DFT results

At the MACE-MPA-0 (machine-learned potential) level, AlFe3Co (Cm) (remark: doubtful: the cell and its end members may not have kept one structure) shows an energy of mixing from Fe4Co and Al4Co in the I4/m structure of -103.3 meV/atom.